DFT results

| formula | symmetry | theory | calculated band gap [eV] |
|---|---|---|---|
| Bi4MgO9 | P2/c | DD-r²SCANH with spin-orbit coupling | 2.80 |